Simulation summary

At the rev-vdW-DF2 level, Sc$_6$AsS$_5$ (C2/m) (remark: doubtful: it includes the strain energy of another functional's geometry) shows an E$_{form}$ of -2.01 eV atom⁻¹. According to GAM, Sc$_3$CoIn (P6$_3$/mmc) (remark: doubtful: it includes the strain energy of another functional's geometry) has an E$_{form}$ of -0.03 eV atom⁻¹. According to rev-vdW-DF2, WMoO6 (Pm) has an E$_{form}$ of -2.15 eV atom⁻¹. At the MS0 level, NbW$_2$Mo (Immm) (remark: doubtful: it includes the strain energy of another functional's geometry) shows an E$_{form}$ of -0.09 eV atom⁻¹. According to SevenNet-0 (machine-learned potential), TiTa (Cmmm) has an E$_{form}$ of -0.02 eV atom⁻¹. At the optB88-vdW level, Zn$_6$S$_5$Se (C222) (remark: doubtful: it includes the strain energy of another functional's geometry) shows an E$_{form}$ of -0.91 eV atom⁻¹. At the r2SCAN+D3(BJ) level, ZrTiSi$_4$ (Pmma) shows an E$_{form}$ of -0.65 eV atom⁻¹. According to r2SCAN meta-GGA, La$_2$SnGe$_2$ (P4/mbm) has an E$_{form}$ of -0.88 eV atom⁻¹. According to SevenNet-0 (machine-learned potential), CoRh$_2$S$_4$ (Fd-3m) has an E$_{form}$ of -0.46 eV atom⁻¹. According to DFT-LDA, TlCsI4 (P21/c, #14) has an E$_{form}$ of -1.06 eV atom⁻¹. At the mBEEF level, CsRbMgMnF$_6$ (Pmmm) shows an E$_{form}$ of -3.21 eV atom⁻¹. In the lab, AgGaS2 (I-42d) shows a formation enthalpy of -302.8 kJ/mol (298 K, EMF). At the SevenNet-0 (machine-learned potential) level, AgGaS2 (Pmn21) shows an E$_{form}$ of -0.43 eV atom⁻¹. At the GGA-PBEsol level, Pu$_2$Pt (Pnma) (remark: doubtful) shows an E$_{form}$ of -0.65 eV atom⁻¹. At the HSE06 hybrid DFT level, Zr$_3$Fe$_2$Au (P4/mmm) (remark: doubtful: it includes the strain energy of another functional's geometry) shows an E$_{form}$ of 0.03 eV atom⁻¹. At the PET-OMAD-S (machine-learned potential) level, Ca3Al2Ge4 (C2/m) shows an E$_{form}$ of -0.54 eV atom⁻¹. At the PET-MAD-S 1.6 (machine-learned potential) level, Rb2HfF6 (P-3m1) shows an E$_{form}$ of -3.73 eV atom⁻¹. According to GGA-PBEsol, Be$_3$ZnTe$_4$ (P-43m) has an E$_{form}$ of -0.34 eV atom⁻¹. According to PET-OMAD-S (machine-learned potential), Ti$_3$Ru (Immm) has an E$_{form}$ of -0.41 eV atom⁻¹. According to GGA-PBEsol, LaGa$_2$Si$_2$ (P-3m1) has an E$_{form}$ of -0.39 eV atom⁻¹. At the GGA-PBEsol level, TlAlPo2 (I4/mcm) shows an E$_{form}$ of -0.23 eV atom⁻¹. At the HSE06 hybrid DFT level, AuCuSn3 (P-1) (remark: doubtful: it includes the strain energy of another functional's geometry) shows an E$_{form}$ of 0.02 eV atom⁻¹. At the r2SCAN meta-GGA level, MnFe4Ni5 (P4/m) shows an E$_{form}$ of -0.11 eV atom⁻¹. According to GGA-PBEsol, RuAsSe (P2$_1$) has an E$_{form}$ of -0.47 eV atom⁻¹. According to GGA-PBEsol, BaMgPt$_2$In (I-4m2) has an E$_{form}$ of -0.71 eV atom⁻¹.